We ran DD-PBE0 on HSE06 geometries on As on N's site next to Zn on Ga's site in wurtzite GaN (P63mc) (charge 0, spin 1/2, about Cs symmetry, nucleus: N with 3 Ga at 1.92 to 1.93 Å and 1 Zn at 1.96 Å, 3.25 Å from the atom with the most spin, mean of 2 alike) and found that its a$_{iso}$(¹⁴N) is 7.11 MHz, its nitrogen-14 anisotropic hyperfine parameter (A∥ − a)/2 is 3.88 MHz, its C$_Q$(¹⁴N) is -0.68 MHz and its Voronoi spin population of the atom is 0.072 electrons.

When the B vacancy adjacent to substitutional C on the N site in cubic boron nitride (charge -1, spin 1/2, about Cs symmetry, nucleus: N with 4 B at 1.55 to 1.59 Å, 2.48 Å from the atom with the most spin, mean of 2 alike) is calculated with PBEsol on HSE06 geometries, the a$_{iso}$(¹⁴N) is 4.20 MHz, the nitrogen-14 anisotropic hyperfine parameter (A∥ − a)/2 is 1.68 MHz, the C$_Q$(¹⁴N) is 0.06 MHz and the Voronoi spin population of the atom is 0.027 electrons.